* fcc Cu, substitutional lithium impurity, 1 in 27: rVV10 (remark: doubtful: it includes the strain energy of another functional's geometry) ΔE_sub -0.23 eV
* orthorhombic tungsten molybdenum silicide (W2MoSi6) (C222), tantalum dopant on a molybdenum site, 1 in 4: PET-MAD-S 1.6 (machine-learned potential) ΔE_sub 0.10 eV
* tetragonal zirconium oxide (ZrO2) (P42/nmc), yttrium dopant on a zirconium site, 1 in 8: PBEsol ΔE_sub 2.18 eV
* trigonal zirconium niobium nitride (ZrNbN2) (P-3m1), carbon dopant on a nitrogen site (next to 6 Nb), 1 in 16: PET-OMat-S (machine-learned potential) ΔE_sub 1.15 eV
* Co2ZrSi2 (I4/mmm), Ga substituting for Si, 1 in 10: PET-MAD-S 1.6 (machine-learned potential) ΔE_sub 1.10 eV
* tetragonal HfGeO4 (I41/a), aluminum dopant on a germanium site, 1 in 4: LDA (remark: doubtful: it includes the strain energy of another functional's geometry) ΔE_sub -1.67 eV
* Nb2MnCoSb2 (R3m), Pt substituting for Co, 1 in 4: SevenNet-0 (machine-learned potential) ΔE_sub -0.30 eV
* Ga2NP (P-4m2), C substituting for N, 1 in 8: PBE+D3 (remark: doubtful: it includes the strain energy of another functional's geometry) ΔE_sub 2.19 eV